Simulation summary

The Ta–La complex (Ta_Hf–La_Hf) in ordered Hf₀.₅Zr₀.₅O₂ (space group Pc) (polar orthorhombic phase, Hf and Zr in alternate (001) planes, charge +1, spin 1/2, about C1 symmetry, nucleus: Ta with 7 O at 1.87 to 2.27 Å, part of the defect, 3.75 Å from the atom with the most spin) was studied in DFT-HSE06 (remark: transition-metal guests' couplings missed their lab check; a lower, rearranged state exists; the PAW potential made test molecules' isotropic parts too large; the isotropic part lacks core polarization; in a test radical the isotropic part was over 25% off the all-electron value), where its A(¹⁸¹Ta) principal component (smallest in magnitude) equals -0.23 MHz, its ¹⁸¹Ta principal hyperfine constant of second-largest magnitude equals -0.37 MHz and its ¹⁸¹Ta hyperfine tensor principal value of largest magnitude equals -0.67 MHz.